Cu4O3 (I41/amd) by r²SCAN -> reflectance at 589 nm 28.73 %, refractive index at 589 nm 2.852, extinction coefficient at 589 nm 1.082, refractive index at 193 nm 1.258, extinction coefficient at 193 nm 1.464
Al4BP5 (I-4m2) by r²SCAN -> volume 18.6 Å³/atom
C5H10CdN4O4S2 (P2_12_12_1), at 4 gigapascals by HSE06+D3(BJ) -> calculated band gap 5.18 eV
Al4As5Ga2P (P3m1) by evGW0@r2SCAN -> calculated smallest direct gap 2.188 eV
Cd2S3Sn (Immm) by HSE06 (remark: doubtful: it includes the strain energy of another functional's geometry) -> energy of formation -0.53 eV/atom
CaAuAs (P-6m2), +1.2% uniaxial strain along [1-100] by MACE-MPA-0 (machine-learned potential) -> energy relative to the unstrained cell 0.894 meV/atom, uniaxial stress, positive in tension 1.026 GPa
cubic trihafnium tetranitride, +2.4% [111] uniaxial strain, lateral dimensions fixed by MGGAC -> hole mass (harmonic mean over directions) 0.561 m_e
Ag3NaTe4V (P-43m) by LDA -> density of states within about 0.2 eV of the Fermi level 0.418 states/eV per atom, spin polarisation near the Fermi level 99.98 %, largest spin moment on one atom 1.166 μB
CoO4V (P2/c) by r²SCAN -> energy of formation -1.98 eV/atom
CaO6RuSr2 (I4/m), (001) in-plane biaxial strain of -0.8% by HSE06 -> volume 13.3 Å³/atom
Fe2InNb2 (P4/mbm) by MACE-MPA-0 (machine-learned potential) (remark: without LO-TO splitting) -> top optical phonon 175 cm-1
FeIr4Ni2Pd (Pm) by LDA -> calculated band gap 0.00 eV
BaGe2PdRu (I-4m2), at the lattice parameters of CaPdRuGe2 by PBEsol -> calculated band gap 0.00 eV
AlIn2Se4 (I-4) by r²SCAN -> density of states within about 0.4 eV of the Fermi level 0.263 states/eV per atom, energy relative to the I-42m order 10.83 meV/atom
CH4P2Te (P2_12_12), at 0.5 gigapascals by LDA -> volume 14.2 Å³/atom
CoFe6Mn2Ni3 (P4mm), at the lattice parameters of Fe6CoPt2Ni3 by r²SCAN -> density of states within about 0.4 eV of the Fermi level 0.721 states/eV per atom, spin polarisation near the Fermi level -48.17 %, largest spin moment on one atom 3.416 μB
CdNi3 (I4/mmm) by WC -> net moment 0.24 μB/atom
Fe9Ge (C2/m) by MS0 -> calculated band gap 0.00 eV
RhC6N6H3 (P-31m), (0001) in-plane biaxial strain of +1.2% by HSE06 -> mean electron mass 2.19 m_e
Mo3S2Se3Te (Cm) by TASK -> hole mass (harmonic mean over directions) 0.856 m_e
hydrogen chloride (HCl) (Fm-3m), at 1.5 gigapascals by rev-vdW-DF2 -> reflectance at 589 nm 39.53 %, refractive index at 589 nm 3.823, extinction coefficient at 589 nm 1.424, refractive index at 193 nm 0.105, extinction coefficient at 193 nm 0.870
Al3GaN4 (R3m) by PBEsol -> elastic Debye temperature 805.5 K
NSiY3 (Cmcm) by MS-B86bl -> calculated band gap 0.00 eV
Ni2Pd2Pt4Zn (Imm2), at the lattice parameters of MgPt4Ni2Pd2 by PBEsol -> density of states within about 0.2 eV of the Fermi level 1.249 states/eV per atom, spin polarisation near the Fermi level -19.44 %, largest spin moment on one atom 0.443 μB